Formula	System	Theory	net atomic charge of P from Bader analysis, defect charge state +2 [e]	net atomic charge of P from Bader analysis, defect charge state 0 [e]
C-type Y2O3	phosphorus-for-yttrium substitution, 24d Wyckoff site with 6 oxygen neighbors, average site–O distance 2.28 Å	r2SCAN	3.83	2.25